Calculated properties

We ran GGA-PBEsol on Cd3ZnS4 (P-43m) (under 6 GPa pressure) and found that its mean clamped-ion dielectric constant is 6.356.
We ran GGA-PBE on CdZnS2 (P3m1) (-1.5% biaxial strain in the (0001) plane) (remark: doubtful) and found that its mean clamped-ion dielectric constant is 6.119 and its mean long-wavelength refractive index is 2.474.
We ran PBEsol+D3(BJ) on antifluorite Rb2Se (Fm-3m) (+2.4% equibiaxial strain in (110)) and found that its mean clamped-ion dielectric constant is 3.383 and its mean long-wavelength refractive index is 1.839.
When LiHS (Ama2) (strained +6.75% in shear between [001] and [010]) is calculated with PW91, the mean clamped-ion dielectric constant is 3.200 and the mean long-wavelength refractive index is 1.789.
We ran r²SCAN on ScInN2 (R-3m) (-2.4% biaxial strain in the (0001) plane, other dimensions held) and found that its mean clamped-ion dielectric constant is 7.833.
In the lab, GaP (F-43m) shows an electronic permittivity of 9.09 (zincblende, 300 K) and a refractive index of 3.3 (at 1-2 THz). We ran LDA on GaP and found that its mean clamped-ion dielectric constant is 10.59, its mean long-wavelength refractive index is 3.253 and its optical anisotropy Δn (ne − no) is 0.000.
In experiments on unstrained Li3N (P6/mmm), the refractive index is 2.12 (at 589 nm, only one index listed). When beta-Li3N (P63/mmc) ((10-10) plane strained biaxially by +2.25%, remaining dimensions unchanged) is calculated with GGA-PBE, the mean clamped-ion dielectric constant is 5.429 and the mean long-wavelength refractive index is 2.330.
We ran GGA-PBEsol on ScIn3N4 (P-43m) (remark: doubtful) and found that its mean clamped-ion dielectric constant is 7.476 and its mean long-wavelength refractive index is 2.734.